DFT results

diamond (C), interstitial Zn, net charge +2 e by r²SCAN => zinc–carbon distance for the 4 closest carbon neighbors 1.75 Å, stretching force constant between zinc and each of its 4 nearest carbon atoms 28.8 eV/Å², zinc–carbon separation for the 5th to 10th closest neighbouring carbon atoms 1.94 Å, Zn–C stretching force constant for the 5th to 10th nearest C atoms 13.0 eV/Å²